Task: estimate the DFT (r2SCAN) result for an O atom (bonded to 1 Ga and 2 Zn; 3.79 Å from the defect) at interstitial H (charge -1; as a hydroxyl; nearest metals Ga at 2.2 Å, Ga at 2.5 Å, Zn at 2.6 Å, Zn at 2.6 Å and Zn at 2.9 Å) in amorphous Ga-Zn oxide (Ga:Zn = 1:5) (remark: such values missed their lab check; a learned potential made the glass; it may ionize in a larger cell; metals trap two of the electrons, and in HSE06 such forms are almost never as stable as charge +1).
Answer: electric quadrupole coupling constant C_Q of the O-17 nucleus -4.80 MHz and electric field gradient asymmetry parameter 0.62

Task: estimate the DFT (r2SCAN) result for an O atom (bonded to 3 In and 1 Ga; to 2 In and 2 Ga without the defect; 3.52 Å from the defect) at an O vacancy holding one H (charge -1; as H on metal; the missing O was bonded to 2 In and 2 Ga; nearest metals Ga at 1.8 Å, In at 2.3 Å, In at 2.6 Å, Ga at 3.4 Å and Ga at 3.5 Å) in a-InGaO (In:Ga = 3:1) (remark: such values missed their lab check; a learned potential made the glass; the structure isn't a minimum in HSE06; it may ionize in a larger cell; metals trap two of the electrons, and in HSE06 such forms are almost never as stable as charge +1; includes a lasting rearrangement of the glass).
Answer: electric quadrupole coupling constant C_Q of the O-17 nucleus -3.48 MHz and electric field gradient asymmetry parameter 0.35

Q: What does DFT (r2SCAN) give for an O atom (bonded to 1 In, 2 Ga and 1 Zn at 1.88 to 2.13 Å) in amorphous mixed oxide of indium, gallium and zinc in the atomic proportions 2:3:1 (melt-quench model no. 5, without defects) (remark: such values missed their lab check; a learned potential made the glass)?
A: The electric quadrupole coupling constant C_Q of the O-17 nucleus is -2.16 MHz and the electric field gradient asymmetry parameter is 0.80.

Q: What does HSE06 on r2SCAN geometries give for an O atom (bonded to 1 In and 2 Ga at 1.82 to 2.13 Å) in amorphous mixed oxide of indium, gallium and zinc in the atomic proportions 1:4:1 (melt-quench model no. 7, without defects) (remark: such values missed their lab check; a learned potential made the glass)?
A: The electric quadrupole coupling constant C_Q of the O-17 nucleus is 5.21 MHz.

Q: What does LAK on r2SCAN geometries give for an O atom (bonded to 2 In and 1 Ga; 2.99 Å from the defect) at an O vacancy holding one H (charge +1; as H on metal; the missing O was bonded to 2 In and 2 Ga; nearest metals Ga at 2.0 Å, In at 2.0 Å, In at 2.2 Å, Ga at 2.5 Å and Ga at 3.7 Å) in a-InGaO (In:Ga = 2:1) (remark: such values missed their lab check; a learned potential made the glass)?
A: The electric quadrupole coupling constant C_Q of the O-17 nucleus is 4.99 MHz.

Q: What does DFT (r2SCAN) give for an O atom (bonded to 1 In, 1 Ga and 2 Zn; 3.19 Å from the defect) at an O vacancy holding one H (charge -1; as H on metal; the missing O was bonded to 2 Ga and 1 Zn; nearest metals Ga at 1.5 Å, Ga at 1.7 Å, Zn at 2.1 Å, Zn at 3.2 Å and Zn at 3.4 Å) in amorphous mixed oxide of indium, gallium and zinc in the atomic proportions 1:1:2 (remark: such values missed their lab check; a learned potential made the glass; metals trap two of the electrons, and in HSE06 such forms are almost never as stable as charge +1)?
A: The electric quadrupole coupling constant C_Q of the O-17 nucleus is 2.62 MHz and the electric field gradient asymmetry parameter is 0.67.

Q: What does DFT (r2SCAN) give for an O atom (bonded to 3 In and 1 Zn; 2.62 Å from the defect) at an O vacancy holding two H (charge +2; as one H on metal and a hydroxyl; the missing O was bonded to 4 In; nearest metals In at 1.9 Å, In at 2.0 Å, In at 2.4 Å, In at 2.6 Å and In at 3.3 Å) in a-InZnO (In:Zn = 2:1) (remark: such values missed their lab check; a learned potential made the glass; includes a lasting rearrangement of the glass)?
A: The electric quadrupole coupling constant C_Q of the O-17 nucleus is 5.02 MHz and the electric field gradient asymmetry parameter is 0.28.

Q: What does DFT (r2SCAN) give for an O atom (bonded to 3 Ga and 1 Zn; to 3 Ga without the defect; 2.77 Å from the defect) at an O vacancy with one H 2.9 Å away (charge -1; as H on metal; the missing O was bonded to 3 Ga; the metals nearest to the vacant site are Ga at 1.5 Å, Ga at 1.6 Å, Ga at 2.1 Å, Ga at 3.1 Å and Ga at 3.5 Å) in a-GaZnO (Ga:Zn = 5:1) (remark: such values missed their lab check; a learned potential made the glass; metals trap two of the electrons)?
A: The electric quadrupole coupling constant C_Q of the O-17 nucleus is 4.56 MHz and the electric field gradient asymmetry parameter is 0.37.

Q: What does HSE06 on r2SCAN geometries give for an O atom (bonded to 2 In and 2 Zn; 3.60 Å from the defect) at an O vacancy holding one H (charge +1; as H on metal; the missing O was bonded to 3 In and 1 Zn; nearest metals In at 2.0 Å, In at 2.1 Å, Zn at 2.5 Å, In at 2.6 Å and Zn at 3.2 Å) in amorphous mixed oxide of indium, gallium and zinc in the atomic proportions 2:1:3 (remark: such values missed their lab check; a learned potential made the glass)?
A: The electric quadrupole coupling constant C_Q of the O-17 nucleus is -1.69 MHz.

Task: estimate the HSE06 on r2SCAN geometries result for an O atom (bonded to 3 In and 1 Ga at 1.82 to 2.46 Å) in amorphous mixed oxide of indium, gallium and zinc in the atomic proportions 10:1:1 (melt-quench model no. 6, without defects) (remark: such values missed their lab check; a learned potential made the glass; the sign means little, as η is near 1).
Answer: electric quadrupole coupling constant C_Q of the O-17 nucleus -2.95 MHz

Task: estimate the DFT (r2SCAN) result for an O atom (bonded to 3 In and 1 Zn; 3.73 Å from the defect) at interstitial H (charge -1; as H on metal; nearest metals Zn at 1.7 Å, In at 1.9 Å, Zn at 2.6 Å, In at 3.2 Å and In at 3.3 Å) in amorphous In-Ga-Zn oxide (In:Ga:Zn = 5:1:3) (remark: such values missed their lab check; a learned potential made the glass; usually not the lowest form at this charge; includes a lasting rearrangement of the glass; the sign means little, as η is near 1).
Answer: electric quadrupole coupling constant C_Q of the O-17 nucleus -2.76 MHz and electric field gradient asymmetry parameter 0.91

Q: What does HSE06 on r2SCAN geometries give for an O atom (bonded to 3 In; 3.97 Å from the defect) at interstitial H (charge -1; as H on metal; nearest metals Zn at 1.6 Å, In at 2.3 Å, In at 2.6 Å, Zn at 3.7 Å and Ga at 3.7 Å) in amorphous mixed oxide of indium, gallium and zinc in the atomic proportions 3:1:1 (remark: such values missed their lab check; a learned potential made the glass; usually not the lowest form at this charge; includes a lasting rearrangement of the glass)?
A: The electric quadrupole coupling constant C_Q of the O-17 nucleus is 3.44 MHz.

Q: What does LAK on r2SCAN geometries give for an O atom (bonded to 4 Zn; 2.89 Å from the defect) at an O vacancy holding two H (charge +2; as one H on metal and a hydroxyl; the missing O was bonded to 1 Ga and 3 Zn; nearest metals Zn at 1.7 Å, Zn at 2.0 Å, Zn at 2.9 Å, Ga at 3.0 Å and Zn at 3.1 Å) in amorphous Ga-Zn oxide (Ga:Zn = 1:2) (remark: such values missed their lab check; a learned potential made the glass; includes a lasting rearrangement of the glass)?
A: The electric quadrupole coupling constant C_Q of the O-17 nucleus is 2.03 MHz.

Task: estimate the HSE06 on r2SCAN geometries result for an O atom (bonded to 4 Zn at 1.96 to 2.08 Å) in a-InZnO (In:Zn = 1:3) (melt-quench model no. 6, without defects) (remark: such values missed their lab check; a learned potential made the glass).
Answer: electric quadrupole coupling constant C_Q of the O-17 nucleus 2.04 MHz

Q: What does DFT (r2SCAN) give for an O atom (bonded to 1 In, 1 Ga and 2 Zn; 3.13 Å from the defect) at an O vacancy (charge 0; the missing O was bonded to 2 In and 1 Ga; nearest metals In at 1.4 Å, In at 2.3 Å, Ga at 2.4 Å, In at 3.1 Å and Zn at 3.2 Å) in a-InGaZnO₄ obtained at a quenching rate of 3 K ps⁻¹ (remark: such values missed their lab check; a learned potential made the glass)?
A: The electric quadrupole coupling constant C_Q of the O-17 nucleus is 4.72 MHz and the electric field gradient asymmetry parameter is 0.54.

Q: What does DFT (r2SCAN) give for an O atom (bonded to 2 Ga and 2 Zn at 1.89 to 2.50 Å) in amorphous In-Ga-Zn oxide (In:Ga:Zn = 1:3:6) (defect-free, quenched sample 6) (remark: such values missed their lab check; a learned potential made the glass)?
A: The electric quadrupole coupling constant C_Q of the O-17 nucleus is -2.65 MHz and the electric field gradient asymmetry parameter is 0.64.